DFT results

With derived from G0W0 from HSE06, we obtain for Cs4WS5 in P2_1/m, No. 11 a G₀W₀ quasiparticle gap opening relative to HSE06 of 1.05 eV.
Calculations on SrBC2 in Pnma with r²SCAN+rVV10 yield a magnetization M of 0.00 μB/atom.
With r2SCAN, we obtain for V2CrNi in P42/mmc a modulus of rigidity (G) of 112 GPa and a Young's modulus (Y) of 279 GPa.
With a learned potential, on a structure that the potential relaxed and DFT didn't, we obtain for Li5AsO in Pnma, No. 62 a MLIP-relaxed volume (no DFT relaxation) of 12.13 Å3/atom, an E_f (MLIP energy and geometry, not DFT-relaxed) of -1.334 eV per atom and a ML-potential decomposition energy (negative if stable, structure relaxed by the potential and not by DFT) of 36 meV per atom.
Calculations on the Y7Zn2H10(109) surface in I4/mmm, No. 139 with r2SCAN yield a surface energy per unit area of 1.05 J/m².
Calculations on YTi3N5 in Pnna, No. 52 with r2SCAN yield a magnetization M of 0.00 μB/atom.
Calculations on Ta3Nb6Mo in P2_1/m, No. 11 with r2SCAN yield an E_f of -0.03 eV per atom.
Calculations on AlVO2(BO3) in P21/c with r²SCAN+U yield an E_f of -2.78 eV per atom.
With HSE06, we obtain for Sc4GaN5 in I4/m, No. 87 a calculated E_g (direct) of 2.44 eV and a calculated fundamental gap including spin–orbit effects of 1.60 eV.
Calculations on MgTa2N4 in Cc with r2SCAN yield a magnetization M of 0.00 μB/atom.
With HSE06, with r²SCAN's spin-orbit correction, we obtain for lead(II) chromate in P2_1/c, No. 14 (light: 405, lifetime: 1, gap: HSE06, bands: semilocal) a calculated cell absorber E_g of 2.68 eV. When it is measured, the band gap is 2.3 eV.
With r2SCAN, we obtain for YSiB in P-6m2 a magnetization M of 0.00 μB/atom.
With r²SCAN+rVV10, we obtain for BaIn2BiSb in P2/m, No. 10 a modulus of rigidity (G) of 21 GPa and a Young's modulus (Y) of 53 GPa.
Calculations on Sr6CaTa4V2O21 in C2, No. 5 with r2SCAN yield a bulk elastic modulus of 140 GPa.
With r2SCAN, we obtain for C14 ScFe2 in P63/mmc a bulk elastic modulus of 113 GPa.
Calculations on Ba2GaO3 in Cmc2_1, No. 36 with r2SCAN yield an atomic volume of 19.4 Å3/atom.